First-principles data

Zr6N2O [P-31m, trigonal]; DFT-PBEsol; lowest optical phonon at the zone centre (negative if imaginary): 133.3 cm⁻¹; resistivity from phonons at 300 K (in the basal plane): 82.08 μΩ cm; resistivity from phonons at 300 K (along c): 50.74 μΩ cm; electron-phonon coupling constant λ: 0.664; electrons' mean free path at 300 K: 2.205 nm
NaSnBr3 [Cmc21, orthorhombic], biaxial ε∥ = +1.5%, (010) plane; rVV10; lowest optical phonon at the zone centre (negative if imaginary): 26.84 cm⁻¹